Simulation summary

At the DFT-PBEsol level, Mg2AuIn (space group Cmmm) (remark: without LO-TO splitting) shows a top zone-centre optical mode of 292 cm^-1.
At the PET-MAD-S 1.6 (machine-learned potential) level, InAl5P4Sb2 (space group P3m1) shows an elastic constant C44 of 30.92 GPa, a Poisson's ratio νH in the Hill approximation of 0.284, a Vickers hardness predicted by an empirical model of 5.041 GPa, a vL (polycrystal) of 5.576 km/s, a polycrystalline shear wave velocity of 3.061 km/s and a Debye temperature from elastic wave velocities of 352.4 K.
According to DFT-r2SCAN, MgLa4Ga (space group P4/mmm) (remark: doubtful) has a density of states within about 0.2 eV of the Fermi energy of 1.307 states/eV per atom.
At the DFT-PBEsol level, YPt5As (space group P4/mmm) shows a cell volume per atom of 16.7 Å^3/atom.
At the DFT-PBEsol level, Ir4NiSi2 (space group R-3m) (+3% biaxial strain in the (0001) plane) shows a lowest zone-centre optic mode frequency (negative when imaginary) of 98.47 cm^-1.
At the DFT-HSE06 level, Ga4PAs2Sb (space group I-4) shows a computed Eg^dir of 1.222 eV.
According to mBEEF, YScSn (space group P4/nmm) has a density of states within about 0.2 eV of the Fermi energy of 0.674 states/eV per atom.
According to MS-PBEl, Ag4CaSb2 (space group R-3m) has a cell volume per atom of 22.3 Å^3/atom.
At the GW (G0W0@r2SCAN) level, MgZnSe2 (space group I-42d) shows a computed electronic band gap of 3.51 eV.
According to SevenNet-l3i5 (machine-learned potential), Ni2AlSi (space group Fm-3m) has a bulk modulus K of 204 GPa.
According to DFT-r2SCAN, Ga2Al2AsSb3 (space group P3m1) (+2% biaxial strain in the (11-20) plane, other dimensions held) has a computed electronic band gap of 0.00 eV.
At the DFT-r2SCAN level, Rb2LiTlI4 (space group P2/m) (remark: without LO-TO splitting) shows a top zone-centre optical mode of 134 cm^-1.
At the r2SCAN0 level, Sn2GeSi (space group P-4m2) (pressurized to 4 GPa) shows a computed Eg^dir of 1.630 eV.
According to PET-OMat-S (machine-learned potential), Ag2In (space group Cm) has a cell volume per atom of 19.7 Å^3/atom.
At the vdW-DF-cx level, Mg2Mn3O8 (space group P6_3mc) shows a magnetization M of 0.69 μB/atom.
According to optB86b-vdW, Sr3CaPb2Sn2O12 (space group P1) (remark: doubtful: it includes the strain energy of another functional's geometry) has a formation energy per atom of -2.24 eV atom⁻¹.
According to GFN1-xTB (tight binding), Ge2SiC (space group P-4m2) (uniaxial strain ε = +1.5% along [110]) has a cell volume per atom of 18.0 Å^3/atom.
According to DFT-r2SCAN, Mo2BGa (space group P6_3/mmc) has a formation energy per atom of -0.26 eV atom⁻¹.
According to r2SCAN+D3(BJ), Ti2SiPTe2 (space group P-4m2) has a density of states within about 0.2 eV of the Fermi energy of 0.310 states/eV per atom.
According to DFT-r2SCAN, Mg3ZnO4 (space group R-3m) (uniaxial strain ε = -0.5% along [0001]) has a computed Eg^dir of 4.177 eV.
According to DFT-r2SCAN, Bi2AsS (space group R-3m) has a cell volume per atom of 26.2 Å^3/atom.
At the DFT-r2SCAN level, Zr2TiNb6 (space group Fmmm) shows a lowest zone-centre optic mode frequency (negative when imaginary) of 95.66 cm^-1.
At the PET-OMAD-S (machine-learned potential) level, TiPtSi (space group P-62m) shows a Debye temperature from elastic wave velocities of 393.9 K.
At the DFT-r2SCAN level, LiAgAl2Se3Te (space group P1) (remark: doubtful) shows a reciprocal of the direction-averaged inverse hole effective mass of 1.754 m_0.
According to WC, Cu2SnO2 (space group C2/c) (in the unit cell of Cu2PbO2) has a computed electronic band gap of 0.77 eV.
According to DFT (LDA), Ti2AlC (space group R-3m) has a cell volume per atom of 13.3 Å^3/atom.
According to MACE-MPA-0 (machine-learned potential), PtPN (space group P213) has a formation energy per atom of -0.09 eV atom⁻¹.
According to DFT-r2SCAN, Be2ZnSe3 (space group Cc) ((001)-plane biaxial strain: +2.4%) has an energy relative to the unstrained structure of 11.14 meV/atom and a mean in-plane normal stress in the tension-positive convention of 3.773 GPa.
According to SevenNet-l3i5 (machine-learned potential), Ti4Cu (space group I4/mmm) (remark: without LO-TO splitting) has a top zone-centre optical mode of 197 cm^-1.
At the DFT-PBEsol level, Ga4AlSb5 (space group Imm2) (remark: doubtful: the gap is so narrow that the bands may be inverted) shows a me* of 0.02 m_0.
According to SevenNet-l3i5 (machine-learned potential), W2Mo4CoRu3 (space group Amm2) (remark: doubtful: the cell and its end members may not have kept one structure) has an enthalpy of mixing ΔH_mix from the I4mm end members WMo2Co2 and WMo2Ru2 of -4.352 meV/atom.
At the DFT-PBEsol level, TiAuZn2 (space group Fm-3m) shows a lowest zone-centre optic mode frequency (negative when imaginary) of 122.8 cm^-1, an electron-phonon coupling parameter of 0.536 and an electron MFP at 300 K of 2.987 nm.